DFT results

ZrS₂ in P4₂/nmc was studied in MACE-MPA-0 (machine-learned potential), where its volume equals 21.0 Å³ per atom.
MgCd₅S₆ in Cm was studied in DFT (PBE), where its volume equals 25.5 Å³ per atom.